Within a mean-field microkinetic model on optB88-vdW//rev-vdW-DF2 (worse than guessing on published processes), thermal atomic layer deposition of RhAl from RhCl3 followed by Al(CH3)3 on the mixed Al/Rh-terminated RhAl(110) surface (doses: 10 Pa for 2 s then 100 Pa for 10 s, with 5 s purges) (remark: this model missed its lab check; growth from the precursor alone may be false; saturation is unsure, as dense layers rebuild the surface; no growth of RhAl, with solid C favoured; that may be false, as this functional puts deposition too far uphill) is found to have a net Al growth per cycle (100 °C) of 0.00 atoms/nm² and a net Rh growth per cycle (100 °C) of 0.00 atoms/nm².